DFT results

MS-B86bl predicts that L12 TiCo3 (No. 221) (-2.4% biaxial strain in the (110) plane) (remark: doubtful) has an average DOS within approximately ±0.2 eV of the Fermi level of 0.823 states/eV per atom, a mean Fermi velocity ⟨v_F⟩ of 2.828 10⁵ m/s, a spin polarisation near the Fermi level of -89.89 %, a largest atomic spin magnetic moment of 1.292 Bohr magnetons, an energy relative to the unstrained structure of 16.05 meV atom⁻¹ and an avg. in-plane stress (+ = tension) of -9.575 GPa.